[PBE+D3(BJ)] SnTiSe₄ in P3m1, trigonal, point defect V(Sn)×, 24-atom simulation cell: calculated highest occupied to lowest unoccupied eigenvalue gap = 0.036 eV
[DFT (PBE)] PbSi5C6 in P3m1, neutral Cu interstitial, 36-atom cell: calculated highest occupied to lowest unoccupied eigenvalue gap = 0.000 eV
[PBE+D3(BJ)] Hg₄CdSe₄Te in Imm2, orthorhombic, point defect Tl(Hg) (site 4 of 4), site fraction 1/12: calculated highest occupied to lowest unoccupied eigenvalue gap = 0.000 eV
[rSCAN] Si₆Ge₅Sn in P1, triclinic, point defect V(Si)× (site 4 of 6), 24-atom simulation cell: calculated highest occupied to lowest unoccupied eigenvalue gap = 0.000 eV
[DFT (PBE)] half-Heusler SnPdHf, point defect Pd(Sn)×, 24-atom simulation cell: calculated highest occupied to lowest unoccupied eigenvalue gap = 0.000 eV
[DFT-LDA] SnHfS₂Se₂ in Pm, monoclinic, point defect La(Hf), site fraction 1/4: calculated highest occupied to lowest unoccupied eigenvalue gap = 0.000 eV
[DFT (PBE)] Si₃Ge₂Sn in Imm2, orthorhombic, point defect V(Ge)× (next to 2 Ge and 2 Sn), 30-atom simulation cell: calculated highest occupied to lowest unoccupied eigenvalue gap = 0.000 eV
[r2SCAN+rVV10] Mo₃WS₄Te₄ in P3m1, trigonal, point defect P(S) (site 3 of 4), site fraction 1/16: calculated highest occupied to lowest unoccupied eigenvalue gap = 0.000 eV
[DFT (PBEsol)] SiGe3 in P-4m2, Bi substituting for Si, 1 in 8: calculated highest occupied to lowest unoccupied eigenvalue gap = 0.000 eV
[PBEsol0] HfTiV2O8 in Cm: calculated highest occupied to lowest unoccupied eigenvalue gap = 3.446 eV, maximum local spin moment = 0.722 μ_B
[DFT (PBEsol)] ordered Cd₀.₅Hg₀.₅S in R3m, rhombohedral, point defect Al(Cd), site fraction 1/7: calculated highest occupied to lowest unoccupied eigenvalue gap = 0.000 eV
[revPBE] Ge13Si3 in Cm, neutral Ge vacancy (site 12 of 13), 32-atom cell: calculated highest occupied to lowest unoccupied eigenvalue gap = 0.000 eV